Calculated properties

With r2SCAN+rVV10, we obtain for a sheet of TiMnSe4 (C2/m) (1 layer) a formation enthalpy of -0.90 eV/atom.